Computed values

Within DD-RSH-CAM, MgIn2PbCl6 in R3 is found to have a calculated bandgap of 4.93 eV.
Within SevenNet-0 (machine-learned potential), Co2Sc3Hf in No. 42 (remark: without LO-TO splitting) is found to have a highest phonon wavenumber at q = 0 (without LO–TO splitting) of 170 cm⁻¹.
Al4Ga2N3As3 in No. 8 (+1.6% uniaxial deformation along [100], cell otherwise fixed) was studied in HISS (remark: doubtful: this method may have relaxed the cell to another structure than the given one), where its calculated lowest direct bandgap equals 1.080 eV, its strain energy equals -4.063 meV atom⁻¹ and its uniaxial normal stress (compression negative) equals -4.472 GPa.
SrBi2ZrO6 in R3 was studied in r²SCAN+D3(BJ)-ATM, where its low-frequency dielectric constant equals 35.7.